Crystal & Symmetry & Functional & Result \\
\hline
MoWTl2O8 & Pmmm & r2SCAN & density 8.512 g/cm³; mean distance to the nearest neighbour 1.990 Å \\
orthorhombic LaFe$_2$O & #74 & PBEsol & density 7.532 g/cm³; mean distance to the nearest neighbour 2.023 Å; lattice constant a 5.016 Å; lattice constant b 6.970 Å; lattice constant c 6.724 Å; mean distance from the La site to its 20 nearest neighbours 3.279 Å \\
monoclinic ordered AuScTe$_{0.25}$Se$_{1.75}$ & #6 & PBEsol & density 6.694 g/cm³; mean distance to the nearest neighbour 2.492 Å; lattice constant a 7.095 Å; lattice constant b 8.285 Å; lattice constant c 7.389 Å; β of the conventional cell 109.7 ° \\
orthorhombic Al$_2$TlIn$_3$Sb$_6$ & #25 & r2SCAN & density 5.509 g/cm³; mean distance to the nearest neighbour 2.750 Å; lattice constant a 4.557 Å; lattice constant b 13.70 Å; lattice constant c 6.440 Å; mean distance from the Tl site to its 4 nearest neighbours 2.875 Å \\